Simulation summary

At the r2SCAN+rVV10 level, a single Ru adatom on the Cu(111) surface whose outermost layer is one-quarter Ge (remark: this method missed its lab check on metal adatoms; functionals disagree on its spin; the added element's arrangement is assumed) shows an adsorption energy from the free atom (negative if bound) of -3.421 eV.

According to RPBE, an isolated Ru adatom on Ru(0001) with 0.25 ML of Ga substituted into the surface layer (remark: the same calculation in r2SCAN+rVV10 missed its lab check on metal adatoms; functionals disagree on its spin; the added element's arrangement is assumed) has an adsorption energy from the free atom (negative if bound) of -4.657 eV.